We ran GGA-PBEsol on Sb randomly substituted for Al in copper dialuminide [I4/mcm, no. 140] (11.9 defects per 100 lattice sites, i.e. 18% of the Al sublattice) (remark: not fully relaxed) and found that its root-mean-square displacement of the atoms from their lattice sites is 0.13 Å and its largest principal strain against the perfect crystal at equal volume (in any cell, uncertain by up to 2 points) is 1.5 %.